DFT results

Compound & Symmetry & System & Functional & Remark & Substitution energy [eV] \\
\hline
Au$_2$Zn$_2$Al & P2/c & point defect Ge$_{Al}$, sublattice concentration 1/6 & r²SCAN+SOC & doubtful: it includes the strain energy of another functional's geometry & 1.13 \\
ScAgSe$_2$ & R3m & point defect As$_{Se}$ (6-fold site), sublattice concentration 1/14 & r2SCAN & - & 1.84 \\
Y$_4$SiAsS$_2$ & P2/m & point defect In$_{Si}$, sublattice concentration 1/4 & PBEsol & - & 1.55 \\
ordered W$_{0.5}$Mo$_{0.5}$S$_{1.5}$Se$_{0.5}$ & - & point defect Br$_{Se}$ in a sheet, sublattice concentration 1/6 & HSE06 & doubtful & 1.77 \\
TaIr & Pmma & point defect As$_{Ir}$ (site 1 of 2), sublattice concentration 1/12 & r2SCAN & - & 1.55 \\
Ac$_2$GeI$_2$ & R-3m & point defect As$_{Ge}$, sublattice concentration 1/7 & rev-vdW-DF2 & - & -1.62 \\
LaAuPb & Cmc2$_1$ & point defect Sr$_{La}$, sublattice concentration 1/8 & PET-OMat-S (machine-learned potential) & - & 0.44 \\
Cr3Si-type Nb$_3$Si & - & point defect Mg$_{Si}$, sublattice concentration 1/8 & PET-MAD-S 1.6 (machine-learned potential) & - & 2.64 \\
antiperovskite Sm$_3$InN & - & point defect Tl$_{In}$, sublattice concentration 1/8 & r2SCAN & - & -0.17 \\
YAu$_2$Si$_2$ & I4/mmm & point defect Sb$_{Si}$, sublattice concentration 1/10 & LDA & doubtful: it includes the strain energy of another functional's geometry & 1.06 \\
V$_2$Ru$_3$Fe$_3$ & R3m & point defect Cr$_{V}$ (14-fold site), sublattice concentration 1/8 & PBEsol & doubtful & 0.95 \\
ScPdGa4 & P21/m & Si substituting for Ga (5-fold site), 1 in 16 & HSE06 & - & 0.45 \\